We ran r²SCAN on ScPtZn₄ (space group Pmma) and found that its shortest Pt–Zn distance is 2.46 Å, its minimum Zn–Zn interatomic distance is 2.57 Å and its shortest Sc–Pt distance is 2.64 Å.